Simulation summary

Cd3Se3TeZn in Cm, no. 8, uniaxial strain ∥ [100]: -0.75% / hybrid DFT (HSE06) / maximum distance from Te to its first-shell neighbors 2.804 Å / strain averaged over the two transverse directions 0.254 %
orthorhombic PdTi martensite, +1.12% shear, axes [001] and [100] / DFT (r2SCAN) (remark: without LO-TO splitting) / ω_max(Γ) 245 cm^-1